Calculated properties

Within DFT (r2SCAN), orthorhombic ZrTi2S in No. 62 is found to have an EFG tensor eigenvalue Vzz for Zr of 5.67 ×10²¹ V/m², a ηQ(Zr) of 0.54, an abs(CQ) for Zr of 24.1 MHz, a highest Zr NQR frequency of 6.89 MHz, an EFG tensor eigenvalue Vzz for Ti of -3.20 ×10²¹ V/m² and a ηQ(Ti) of 0.35.

Within DFT (r2SCAN), Cu9S8 in Fm-3m is found to have a formation energy per atom of -0.22 eV/atom.

Within DFT (r2SCAN), orthorhombic Mg3Al13 in No. 38 is found to have a ratio of absorption cross-section to particle volume for a small sphere suspended in water at wavelengths of 400 to 700 nm of 3.4 μm²/μm³ and a ratio of absorption cross-section to particle volume for a small sphere suspended in water at wavelengths of 700 to 1350 nm of 1.2 μm²/μm³.

Within DFT (r2SCAN), Zr2PdPtCu2In2 in P-4m2 is found to have an unscreened Drude ħω_p of 3.44 eV, a minimum Drude plasma frequency over polarization directions of 3.36 eV, a lowest plasmon frequency of 13.34 eV, an αs (opaque sample) of 49 %, a daylight transmission at 10 nm thickness of 32 % and a hyperbolic bandwidth of 0.00 eV.

orthorhombic La2Rh5Ga4 in No. 69 was studied in DFT (r2SCAN), where its electron occupation of the 5d subshell per lanthanum atom equals 1.9, its centroid of the occupied La 5d PDOS (EF = 0) equals -2.65 eV, its electron occupation of the 4f subshell per lanthanum atom equals 0.2, its centroid of the occupied La 4f PDOS (EF = 0) equals -1.80 eV, its electron occupation of the 4d subshell per rhodium atom equals 8.4 and its centroid of the occupied Rh 4d PDOS (EF = 0) equals -2.38 eV.

rhombohedral K3CeCl6 in No. 148 was studied in r2SCAN+U, where its E above hull equals 39 meV per atom and its density equals 2.24 g/cm^3.

rhombohedral barium cobalt vanadate (BaCo2V2O8) in No. 148 was studied in r2SCAN+U, where its elastic shear modulus equals 41.7 GPa, its Young modulus equals 106 GPa, its Poisson's coefficient ν equals 0.27, its density equals 4.82 g/cm^3, its bulk modulus of elasticity equals 65.4 GPa and its A^U equals 0.94.

cubic ruthenium diselenide (RuSe2) in No. 205 was studied in r2SCAN with spin–orbit coupling, where its valence-band spin-splitting energy equals 0.00 meV, its valence-band linear Rashba/Dresselhaus spin-splitting coefficient equals 0.00 eV Å, its spin-splitting energy ΔE (CB) equals 0.00 meV and its coefficient α of the linear-in-k spin splitting in the conduction band equals 0.00 eV Å.

Within DFT (r2SCAN), monoclinic LiMnSc4S8 in No. 8 is found to have a density-of-states mass of conduction electrons of 1.6 m0, an effective conduction band density of states (300 K) of 5.1e+19 per cm³, an energy distance to the next-lowest conduction band with the same spin orientation of 1.52 eV, a separation between the spin-up and spin-down conduction band minima of 0.93 eV, a hole effective mass mh* of 1.5 m0 and a valence-band density-of-states effective mass of 1.1 m0.

trigonal NiGaTeO6 in No. 163 was studied in r2SCAN+U, where its elastic tensor component C11 equals 301 GPa, its elastic tensor component C12 equals 133 GPa, its elastic tensor component C13 equals 92.4 GPa, its elastic tensor component C33 equals 194 GPa, its elastic tensor component C44 equals 72.2 GPa and its elastic tensor component C15 equals -7.6 GPa.

monoclinic C7H20Cl3CoN4O5 in No. 7 was studied in r2SCAN+rVV10, where its conduction-band effective mass equals 10.00 m0.

Within DFT (r2SCAN), TaNbC2 in R-3m is found to have an imaginary dielectric function ε2 (interband only) at 0.5 eV of 56, an imaginary dielectric function ε2 (interband only) at 0.75 eV of 28, an imaginary dielectric function ε2 (interband only) at 1 eV of 16, an imaginary dielectric function ε2 (interband only) at 1.25 eV of 11, an imaginary dielectric function ε2 (interband only) at 1.5 eV of 9.9 and an imaginary dielectric function ε2 (interband only) at 2 eV of 8.8.

MnPt2Au in I4/mmm was studied in DFT (r2SCAN), where its average net Bader charge per Mn atom equals 1.12 e, its average net Bader charge per Pt atom equals -0.44 e and its average net Bader charge per Au atom equals -0.25 e.

monoclinic Na2WCl6 in No. 14 was studied in r2SCAN+U+rVV10, where its average volume of sodium atoms by Bader partitioning equals 9.4 Å^3, its average volume of tungsten atoms by Bader partitioning equals 12.9 Å^3 and its average volume of chlorine atoms by Bader partitioning equals 29.9 Å^3.

Within r2SCAN+rVV10 shifted to the HSE06 gap, trigonal CsRbNiH6 in No. 156 is found to have a no(589 nm) of 1.89 and a refractive index at 589 nm for light polarized along c of 1.84.

hexagonal VMoS4 in No. 187 was studied in r2SCAN+rVV10, where its normalized volume derivative of the magnetic moment, (V/M)(dM/dV) equals 0.68 and its bulk modulus of elasticity equals 37.8 GPa.